Calculated properties

Q: What does r2SCAN+rVV10 give for Ra2MgP2 (Cmc21)?
A: The energy above hull (E_hull) is 17 meV/atom, the E_coh is 3.51 eV per atom, the density ρ is 5.51 g/cc and the formation energy E_f calculated with spin–orbit coupling (SOC) is -1.065 eV per atom.

Q: What does r2SCAN meta-GGA give for SbP2O7 (P2_1)?
A: The energy above hull (E_hull) is 69 meV/atom, the E_coh is 4.91 eV per atom, the density ρ is 3.48 g/cc and the formation energy E_f calculated with spin–orbit coupling (SOC) is -1.982 eV per atom.

Task: estimate the r2SCAN+rVV10 result for Rb2CeTe3 (C2/m).
Answer: energy above hull (E_hull) 63 meV/atom, E_coh 3.64 eV per atom, density ρ 4.72 g/cc and formation energy E_f calculated with spin–orbit coupling (SOC) -1.396 eV per atom

Q: What does r2SCAN meta-GGA give for Cs3Tm(PO4)2 (P-3m1) (remark: 4f levels left out)?
A: The energy above hull (E_hull) is 0.0 meV/atom and the density ρ is 5.17 g/cc.